Simulation summary

1. double perovskite Ba₂ScTaO₆: PET-OMat-S (machine-learned potential) (remark: without LO-TO splitting) highest optical phonon frequency at Γ 779 cm-1
2. Eu₂PdCuP₂ (space group P-6m2): HISS (remark: without LO-TO splitting) highest optical phonon frequency at Γ 326 cm-1